crystal, symmetry, case, method, remark, result, experiment
Fe3Sn2Ge, P6/mmm, -, r²SCAN, not the ground state, lattice parameter a 5.117 Å; unit-cell parameter c 4.576 Å, -
Na5InO4, Pmmn, -, HSE06, -, lattice parameter a 7.378 Å; b lattice parameter 7.592 Å; unit-cell parameter c 5.460 Å; density ρ 3.190 g/cc; avg. NN distance rNN 2.184 Å; minimum nearest-neighbour distance 2.061 Å, -
Ge2Si5C, Amm2, -, r²SCAN, -, lattice parameter a 3.683 Å; b lattice parameter 7.484 Å; unit-cell parameter c 10.55 Å, -
LiCa3SbO6, R-3c, "Sn replacing Sb, 1 out of 4", r²SCAN, -, lattice parameter a 9.404 Å; unit-cell parameter c 10.85 Å; average of the 6 shortest interatomic distances from the doping site 2.046 Å; relative change in mean atomic volume 0.560 %, -
MgHN, Ama2, "O replacing N, 1 out of 16", r²SCAN, -, lattice parameter a 5.571 Å; b lattice parameter 4.588 Å; unit-cell parameter c 4.554 Å; average distance from the dopant site to its nearest neighbor 0.993 Å; relative change in mean atomic volume 1.543 %, -
Mn5Ge3, Im-3m, -, PBEsol, -, lattice parameter a 5.707 Å; density ρ 8.799 g/cc; avg. NN distance rNN 2.471 Å; average distance from Mn to its 8 nearest neighbors 2.471 Å, -
HfSn3S5Se3, Pm, -, HSE06+D3, -, lattice parameter a 8.895 Å; b lattice parameter 3.697 Å; unit-cell parameter c 8.999 Å; density ρ 5.232 g/cc; avg. NN distance rNN 2.567 Å; conventional unit-cell parameter β 91.86 deg, -
NiAu2In, P4/mmm, -, r²SCAN, -, lattice parameter a 4.048 Å; unit-cell parameter c 4.010 Å, -
HfZr2Se3Te3, -, sheet, r²SCAN, -, lattice parameter a 3.891 Å; b lattice parameter 20.31 Å; vertical distance between the top and bottom atoms 3.709 Å, -
SrAu6Si, R-3m, -, r²SCAN, -, lattice parameter a 6.727 Å; unit-cell parameter c 13.20 Å; density ρ 12.49 g/cc; avg. NN distance rNN 2.582 Å; minimum nearest-neighbour distance 2.458 Å, -
Ti5Si3O, P63/mcm, -, r²SCAN, -, lattice parameter a 7.407 Å; unit-cell parameter c 5.123 Å, -
tantalum disulphide, R-3m, -, r²SCAN+D3(BJ), -, lattice parameter a 3.362 Å; unit-cell parameter c 36.04 Å, "a = 3.335, c = 35.85 Å (6R)"
In3GaAl4Sb8, Pm, -, r²SCAN, -, lattice parameter a 7.736 Å; b lattice parameter 4.463 Å; unit-cell parameter c 14.79 Å, -
ilmenite-type zinc metagermanate, R-3, "As replacing Zn, 1 out of 8", r²SCAN, -, lattice parameter a 4.998 Å; unit-cell parameter c 14.24 Å; average of the 3 shortest interatomic distances from the doping site 1.899 Å; relative change in mean atomic volume 4.137 %, -
Sn3Ge4, P1, -, r²SCAN, -, lattice parameter a 4.283 Å; b lattice parameter 9.632 Å; unit-cell parameter c 10.47 Å, -
Cd7STe6, R3m, -, HSE06, -, lattice parameter a 4.574 Å; unit-cell parameter c 78.47 Å, -
HfTa4N4, I4/m, -, r²SCAN, -, lattice parameter a 6.959 Å; unit-cell parameter c 4.373 Å; density ρ 15.03 g/cc; avg. NN distance rNN 2.177 Å; average distance from N to its 6 nearest neighbors 2.222 Å, -
FeAl, Pm-3m, "Ga substituting for Fe, 1 in 16", r²SCAN, doubtful, lattice parameter a 2.927 Å; average of the 8 shortest interatomic distances from the doping site 2.641 Å; relative change in mean atomic volume 8.276 %, -
Sr2Ag2Ga, C2/c, -, r²SCAN, -, lattice parameter a 10.35 Å; b lattice parameter 6.095 Å; unit-cell parameter c 8.629 Å; density ρ 5.767 g/cc; avg. NN distance rNN 2.964 Å; conventional unit-cell parameter β 102.8 deg, -
MgScPd6, P4/mmm, -, r²SCAN, -, lattice parameter a 3.960 Å; unit-cell parameter c 7.887 Å, -
zincblende magnesium selenide, F-43m, "Sb replacing Se, 1 out of 27", r²SCAN, -, lattice parameter a 5.970 Å; average of the 4 shortest interatomic distances from the doping site 2.763 Å; relative change in mean atomic volume 1.141 %, -
dialuminum tritelluride, I41md, -, r²SCAN, -, lattice parameter a 7.760 Å; unit-cell parameter c 11.93 Å, -
L12 Ni3Ge, Pm-3m, "Pb replacing Ge, 1 out of 8", r²SCAN, -, lattice parameter a 3.564 Å; average of the 12 shortest interatomic distances from the doping site 2.608 Å; relative change in mean atomic volume 2.679 %, -
HgZn6S5Se2, Cm, -, r²SCAN, -, lattice parameter a 6.749 Å; b lattice parameter 3.897 Å; unit-cell parameter c 22.73 Å, -